DFT results

DD-RSH-CAM run on HfZrO4 [P21, monoclinic], C-on-Hf substitution (CHf), ordered alloy (remark: this charge state isn't settled) finished: r_min(C–O), charge state q = +4 = 1.26 Å, off-center distance of the C dopant, charge state +4 = 1.33 Å